compound; symmetry; case; theory; remark; electron affinity [eV]; experimental value
Cs2MgCdBr6; P-3m1; (10-10) surface, 6.6 Å film; GGA-PBEsol; -; 2.28; -
WSTe; P-3m1, #164; sheet, 3L; GGA-PBE; doubtful; 4.65; -
InAs; -; (110) face, 8.6 Å thick film; HSE06; -; 3.76; electron affinity 4.9 eV (single crystal, (110) face, photoelectric threshold minus gap)
ZnHgSSe; P3m1, #156; (11-20) face, 6.1 Å thick film; optB88-vdW; -; 4.47; -
InGaPSb; R3m; (11-20) surface, 4.2 Å film; PW91; -; 3.53; -
wolframite-type TaInO4; -; (001) face, 10.4 Å thick film; HSE06@PBE; -; 3.49; -
Sb2Te3; Pnma, #62; sheet, 1L; HSE06@PBE; -; 3.83; -
Cd5Se2Te3; I-4m2, #119; (100) face, 9.0 Å thick film; PBEsol+D3; -; 3.98; -
w-BN; -; (11-20) face, 7.7 Å thick film; SCAN; -; 2.42; BN (cubic, F-43m): electron affinity -0.3 eV
In2AsSb; P3m1; (11-20) surface, 6.7 Å film; LDA; -; 4.39; -
MoO3; -; sheet; HSEsol; -; 6.50; -
Pt2Sn2S3Se5; -; sheet; GGA-PBE; doubtful; 4.48; -